Computed values

Compound & Space group & Method & Volume [Å³ per atom] \\
\hline
GaIn4N3As2 & R3m & LAK & 20.1 \\